First-principles data

Formula	Symmetry	Case	Method	Result	measured
MgCdAl4S8	F-43m	-	r2SCAN	ΔHf -1.27 eV/atom	-
CdHgZn2S4	Cm	(010) surface, 7.9 Å film	HSE06@PBE	theoretical minimum direct band gap 2.814 eV	-
titanium disulfide	P3̄m1	-	optB88-vdW	ΔHf -1.64 eV/atom	formation enthalpy -400.8 kJ/mol (298.15 K)
ReMoS₂Se₂	P2₁/m	isolated sheet, 2-layer	LDA	workfunction 4.51 eV	-